According to r²SCAN, Pb2SnTiO6 (P4/mmm) has a hole effective mass mh* harmonically averaged over directions of 0.515 m_0.
At the PBEsol level, MgCdZnTe3 (P3m1) ((0001) in-plane biaxial strain of +1%) shows a hole effective mass mh* harmonically averaged over directions of 0.210 m_0.